DFT results

Crystal & Space group & Case & Method & avg. distance from Si to its 3 NNs [Å] & avg. distance from Ge to its 3 NNs [Å] \\
\hline
YSiGe & P2/c & 2 + 2 superlattice & DFT-r2SCAN & 2.408 & 2.505 \\